DFT results

- rhombohedral Cu2MgBa [R-3m, rhombohedral]: SevenNet-l3i5 (machine-learned potential) C44 9.76 GPa, polycrystalline Poisson's ratio ν (Hill average) 0.354, polycrystalline longitudinal sound velocity 3.599 km/s, shear sound speed (polycrystalline) 1.711 km/s, elastic Debye temperature θ_D 194.5 K
- tetragonal AlPd4Ca2Ge3 [P-4m2, tetragonal], neutral native Pd interstitial, 30-atom cell, μ_i = μ_i(pure element): PET-OMat-S (machine-learned potential) ΔE_f 0.7 eV
- PbMg2S3, (11-20)-oriented film, around 8 Å in thickness, indices relative to the ordered structure's axes, outermost Pb exchanged for Hg: HSE06 hybrid DFT ionization potential (IP) 6.4 eV
- tetragonal Ga6La [P4/nbm, tetragonal], (101) face, 7.1 Å thin film: HSE06 hybrid DFT calculated E_gap 0.0 eV
- A15 AuTa3 [Pm-3n, cubic], Sc at the Ta position, x_Sc = 16.7%: OFR2 mean density of states in a window of roughly ±0.4 eV centred on E_F 0.847 states/eV per atom
- HfGaAl2 [I4/mmm], neutral Ga-on-Al antisite, 36-atom cell: HSE06 hybrid DFT mean density of states in a window of roughly ±0.4 eV centred on E_F 0.242 states/eV per atom
- SnGe3 [I-42d], neutral Sn vacancy, 32-atom cell: r2SCAN meta-GGA mean outward NN displacement Δr around the defect -0.192 Å, displacement d_max of the most displaced host atom 0.214 Å
- Mg2Cd5STe6 [Cm], Br substituting for Te (site 5 of 6), 1 in 12: AM05 calculated widest band gap in the vicinity of the Fermi level 0.733 eV, calculated E_LUMO − E_HOMO 0.000 eV
- trigonal AsSeCl [P3m1, trigonal]: MACE-MPA-0+D3(BJ) (machine-learned potential) C44 2.65 GPa, polycrystalline Poisson's ratio ν (Hill average) 0.303
- rhombohedral ZrVCN [R-3m, rhombohedral], (11-20) face, 6.2 Å thin film: HSE06 hybrid DFT (remark: doubtful: it includes the strain energy of another functional's geometry) surface formation energy 2.5 J/m2
- PdSe2 [Pa-3], Cr substituting for Pd, 1 in 8: DFT-LDA mean density of states in a window of roughly ±0.4 eV centred on E_F 0.600 states/eV per atom, spin polarization P close to the Fermi level -5.27 %, total magnetization of the cell 2.105 μB, max. atomic spin moment m_s 2.402 μB
- monoclinic Ru4Y2BCP2 [C2/m, monoclinic]: optPBE-vdW volume per atom 15 Å^3/atom
- tetragonal MnCd4S4Se [I-4, tetragonal], (100) face, 4.6 Å thin film: PBEsol+DMFT largest long-lived d-shell local moment in the paramagnetic state 4.736 μB, largest instantaneous d-shell magnetic moment 4.764 μB
- monoclinic CuIrCa4 [C2/c, monoclinic], (001) face, 5.3 Å thin film: optB88-vdW calculated E_gap 0.0 eV
- infinite-layer CuCaO2, W at the Ca position, 1/8 substitution: PBEsol+DMFT largest long-lived d-shell local moment in the paramagnetic state 0.041 μB, largest instantaneous d-shell magnetic moment 0.513 μB
- SrLaAgSTe2 [Cmcm], (010) surface, 7.2 Å film: GGA-PBEsol ionization potential (IP) 4.0 eV
- monoclinic Nb3AgO8 [Cm, monoclinic]: HISS B_0 137 GPa
- HfSi4Ge2C7 [Cm]: PET-OMAD-S (machine-learned potential) E_form 0.0 eV atom⁻¹
- tetragonal ordered Hg0.8Zn0.2S [I-4m2, tetragonal]: SevenNet-0+D3(BJ) (machine-learned potential) lowest zone-center optical phonon frequency (negative if imaginary) 16.82 cm-1
- monoclinic In2Ge2O7, Re at the In position, 1/6 substitution: r2SCAN meta-GGA (remark: doubtful: the moment doesn't fit the electron count, so bands are partly filled on this k-mesh) total magnetization of the cell 2.841 μB, max. atomic spin moment m_s 1.616 μB
- monoclinic Sn3Pt2MgSr2 [Cm, monoclinic]: GGA-PBEsol B_0 60 GPa
- monoclinic SnLa2SrO6 [P21/c, monoclinic], (001) face, 9.0 Å thin film: N12-SX conduction band minimum below the vacuum level 2.3 eV
- LiMnPO5 [P-1], neutral Mn-on-Li antisite, 32-atom cell: DD-RSH-CAM calculated widest band gap in the vicinity of the Fermi level 3.579 eV, calculated E_LUMO − E_HOMO 3.579 eV, total magnetization of the cell 4 μB, max. atomic spin moment m_s 4.347 μB
- monoclinic Ta3Zr5C4 [Cm, monoclinic]: HSE12s calculated E_gap 0.0 eV
- Cs2K2HgAs2 [R-3m], neutral Cs vacancy, 28-atom cell, from the pure elements: vdW-DF-cx (remark: doubtful: it includes the strain energy of another functional's geometry) ΔE_f 2.0 eV
- trigonal Cu3Ag2Co3 [P3m1, trigonal]: r2SCAN meta-GGA mean density of states in a window of roughly ±0.4 eV centred on E_F 0.534 states/eV per atom, spin polarization P close to the Fermi level -48.23 %, max. atomic spin moment m_s 2.000 μB
- CuAlF6 [R-3]: r2SCAN meta-GGA cell length a 4.785 Å, unit cell dimension c 12.80 Å
- tetragonal PtTiBa [P4/nmm, tetragonal], (100) face, 11.3 Å thin film: r2SCAN meta-GGA surface formation energy 1.0 J/m2
- trigonal CoTi6Se2 [P31m, trigonal]: HSE06 hybrid DFT mean density of states in a window of roughly ±0.4 eV centred on E_F 0.493 states/eV per atom
- cubic Zn2Ti3N [P4132, cubic], (001) face, 5.1 Å thin film: r2SCAN meta-GGA workfunction 3.7 eV
- trigonal PtTiS4 [P-3m1, trigonal], Ta at the Ti position, 1/4 substitution: rev-vdW-DF2 cell length a 3.481 Å, unit cell dimension c 10.92 Å, mean dopant-site bond length (CN = 6) 2.471 Å, per-atom volume change ΔV/V_0 1.107 %
- CoAg [P-3m1], Fe substituting for Co (3-fold site), 6.25% Fe: GGA-PBEsol (remark: doubtful: differences from other cells or methods may come from unequal k-meshes, smearings or other settings) spin polarization P close to the Fermi level -63.76 %, total magnetization of the cell 26.74 μB